According to r2SCAN, the (010) surface plane of ZrMnAl (space group Cmcm) has a surface energy of 1.8 J/m². According to r2SCAN, the (01-13) surface plane of HfTiW₂C₄ (space group P-3m1) has a surface energy of 2.8 J/m². At the r2SCAN level, the (010) surface plane of ZnBe₂O₃ (space group Cmc2₁) shows a surface energy of 1.3 J/m². At the r2SCAN+rVV10 level, the (41-50) surface of Ge28Sb3 (space group R3m) (remark: perhaps lowered by a distortion) shows a surface energy of 1.2 J/m². At the r2SCAN level, the (130) surface plane of CaRh₃Si₂ (space group Imma) shows a surface energy of 1.8 J/m². According to r2SCAN, the (116) surface plane of ZrCo₂Al₅ (space group I4/mmm) has a surface energy of 1.9 J/m². According to r2SCAN+rVV10, the (111) surface of CaPdO2 (space group P4/mmm) (remark: perhaps lowered by a distortion) has a surface energy of 1.3 J/m². According to r2SCAN, the (20-21) surface plane of Hf₅Pd₃ (space group P6₃/mcm) (remark: perhaps lowered by a distortion) has a surface energy of 1.8 J/m².